{"formula": "monoclinic Sc2AgAl2", "sg": "C2/m, monoclinic", "xc": "r²SCAN", "real part of the dielectric function at 633 nm": -4.8, "absorptive part ε2 of the complex permittivity for 633 nm light": 13}